Computed values

formula & system & method & remark & initial-state O 1s binding-energy shift (relative to its element's mean in the defect-free film) [eV] & initial-state O 1s binding-energy shift (relative to the same atom without the defect) [eV] \\
\hline
InGaZnO4 (amorphous) & O atom (bonded to 2 In and 1 Zn; 3.62 Å from the defect) at an O vacancy (charge 0; the missing O was bonded to 3 In and 1 Ga; nearest metals Ga at 1.8 Å, In at 2.0 Å, In at 2.3 Å, In at 2.6 Å and Ga at 3.6 Å) & r2SCAN & not checked against measurements; a learned potential made the glass; it may ionize in a larger cell; with the core hole its sign may differ & -0.39 & 0.02 \\